{"compound": "(10-10) Y₂Fe₃Si surface", "space_group": "P6₃/mmc, #194", "system": "d_slab = 8.8 Å", "method": "DFT-PBEsol", "E_vac − EF [eV]": 3.02}
{"compound": "(11-20) TaMo₂CN₂ surface", "space_group": "P-6m2, #187", "system": "d_slab = 4.3 Å", "method": "DFT-HSE06", "E_vac − EF [eV]": 4.11}
{"compound": "(100) Mg₈Bi surface", "space_group": "I4/mmm, #139", "system": "d_slab = 19.4 Å", "method": "DFT (LDA)", "E_vac − EF [eV]": 3.57}
{"compound": "Au6AgIn2", "system": "(100) film, about 9 Å thick, with Sn for the outermost In", "method": "BEEF-vdW", "E_vac − EF [eV]": 4.60}
{"compound": "TaNb2W3", "space_group": "P4/mmm", "system": "(110) surface, 4.5 Å film", "method": "DFT-r2SCAN", "E_vac − EF [eV]": 4.56}
{"compound": "CaTl3", "space_group": "Pm-3m", "system": "(311) surface, 7.2 Å film", "method": "DFT-r2SCAN", "E_vac − EF [eV]": 3.28}
{"compound": "(110) Pt₅Cu surface", "space_group": "C2/m, #12", "system": "d_slab = 10.7 Å", "method": "DFT-HSE06", "E_vac − EF [eV]": 5.14}
{"compound": "(11-20) Pd₂NiGe₄ surface", "space_group": "R-3m, #166", "system": "d_slab = 9.6 Å", "method": "r²SCAN+rVV10", "E_vac − EF [eV]": 4.78}
{"compound": "CeP2", "space_group": "P21/c", "system": "(010) surface, 6.2 Å film", "method": "BEEF-vdW", "remark": "doubtful", "E_vac − EF [eV]": 3.69}
{"compound": "HfNiGe", "space_group": "F-43m", "system": "(110) surface, 6.1 Å film", "method": "r²SCAN+rVV10", "E_vac − EF [eV]": 4.28}
{"compound": "(010) Fe₁₁Si surface", "space_group": "Cmmm, #65", "system": "d_slab = 5.9 Å", "method": "DFT-PBEsol", "E_vac − EF [eV]": 5.14}
{"compound": "(110) TiNi₄ surface", "space_group": "I4/m, #87", "system": "d_slab = 7.9 Å", "method": "r²SCAN+rVV10", "E_vac − EF [eV]": 4.42}
{"compound": "(100) UVC₂ surface", "space_group": "Pnma, #62", "system": "d_slab = 13.8 Å", "method": "DFT-PBEsol", "E_vac − EF [eV]": 3.52}
{"compound": "TaW₂S₄Se₂", "system": "2D sheet", "method": "WC", "remark": "doubtful", "E_vac − EF [eV]": 5.33}
{"compound": "(001) Y₄CTe₂ surface", "space_group": "C2/m, #12", "system": "d_slab = 14.6 Å", "method": "DFT-HSE06", "E_vac − EF [eV]": 2.68}
{"compound": "TiCoP", "space_group": "Pnma", "system": "(010) surface, 7.0 Å film", "method": "r²SCAN+rVV10", "E_vac − EF [eV]": 4.46}